DFT results

Ti₂ZrMoTe₈ (titanium zirconium molybdenum telluride) in P2/m, 2D sheet, 1L nanosheet; DFT-LDA (remark: not the ground state); DOS within ~0.2 eV of E_F 0.673 states/eV per atom
V-Cr compound VCr₇ in I4/mmm; r2SCAN+rVV10; cell volume per atom 11 Å³/atom
TlYGeBr₆ in P312, (112̄0) face, 3.6 Å thick; DFT (PBEsol) (remark: doubtful: the cell's symmetry or starting geometry may have kept it from a lower structure); computed VBM–CBM gap 2.6 eV
NiAsO₂ in P1, neutral Ni monovacancy (next to 3 As and 2 O), 32-atom host supercell, chemical potentials taken from the elemental phases; r2SCAN+rVV10 (remark: not the ground state; doubtful: it includes the strain energy of another functional's geometry); E_form 1.1 eV
NiAl in I41/amd, neutral O interstitial, 36-atom cell; HSE06 hybrid DFT; DOS within ~0.4 eV of E_F 0.176 states/eV per atom
ordered GaAs₀.₁₂₅Sb₀.₈₇₅ in Amm2, neutral Ga monovacancy (site 2 of 5), 32-atom host supercell, chemical potentials taken from the elemental phases; r2SCAN+D3(BJ)-ATM (remark: doubtful: it includes the strain energy of another functional's geometry); E_form 2.5 eV
InAl3Sb4 in R3m, (11-20) surface, 6.6 Å film; r2SCAN meta-GGA; surface formation energy 0.6 J/m^2
RbO₄Br in Pnma; HSE06 hybrid DFT; cell length a 9.464 angstrom; lattice parameter b 6.210 angstrom; c-axis length 7.854 angstrom; D_calc 3.301 g/cc; mean nearest-neighbour distance 1.839 angstrom; shortest interatomic distance d_min 1.604 angstrom [observed: density 3.68 g/cm³ (298 K)]
MgGeSbAs in I2₁2₁2₁; HSE06 hybrid DFT; cell volume per atom 28 Å³/atom
D022 titanium trialuminide in I4/mmm, substitutional Sn on the Ti site, site fraction 1/9; r2SCAN-L; DOS within ~0.4 eV of E_F 0.424 states/eV per atom
Ta₄Cr₂C₃ (tantalum chromium carbide) in P3m1, neutral Cr monovacancy (site 1 of 2), 36 atoms per supercell; DFT (PBEsol); DOS within ~0.4 eV of E_F 0.471 states/eV per atom
tetragonal perovskite SRO in I4/mcm, substitutional In on the Sr site, site fraction 1/8; vdW-DF; DOS within ~0.4 eV of E_F 0.565 states/eV per atom; DOS spin polarization near E_F -21.97 %; net spin magnetisation per cell 12.97 Bohr magnetons; maximum atom-resolved spin moment 1.089 Bohr magnetons